## CsCl-type ScCd(110), top layer ScCd, then ScCd
r2SCAN results
outer atoms move out from slab middle (Cd): -0.01 Å
outer atoms move out from slab middle (Sc): -0.03 Å

## Ni1 O6 Sr2 U1(10-1) (No. 14), top layer half a plane of O, then half a plane of O and O
r2SCAN+U results
outer atoms move out from slab middle (O): -0.29 Å

## Ti7NbN8 (Fm-3m), (110) surface, ending in half a plane of Ti4N4 over Ti3NbN4
r2SCAN results
outer atoms move out from slab middle (N): -0.12 Å
outer atoms move out from slab middle (Ti): -0.25 Å

## Os1 V1(100) (No. 221), top layer half a plane of V, then Os
r2SCAN results
outer atoms move out from slab middle (V): -0.19 Å

## chalcopyrite zinc germanium diarsenide(110) (No. 122), top layer ZnGeAs₂, then ZnGeAs₂
r2SCAN results
outer atoms move out from slab middle (Zn): -0.44 Å
outer atoms move out from slab middle (Ge): -0.45 Å

## Al20 Pr1 Ti2(110) (No. 227), top layer half a plane of TiAl, then 2 Al
r2SCAN results
outer atoms move out from slab middle (Ti): 0.00 Å
outer atoms move out from slab middle (Al): -0.39 Å

## La1 Mg1 Zn2(100) (No. 225), top layer half a plane of Zn, then LaMg
r2SCAN results
outer atoms move out from slab middle (Zn): 0.02 Å

## Ba1 O5 Sr4(010) (No. 12), top layer Ba1 O5 Sr4, then Ba1 O5 Sr4
r2SCAN results
outer atoms move out from slab middle (Sr): -0.15 Å
outer atoms move out from slab middle (Ba): 0.08 Å